Simulation summary

## Bi4Sb4Te3Se3 (Cm)
DFT-PBEsol results
remark: doubtful: it includes the strain energy of another functional's geometry
energy of mixing from Bi8Te3Se3 and Sb8Te3Se3 in the C2/m structure: 3.799 meV/atom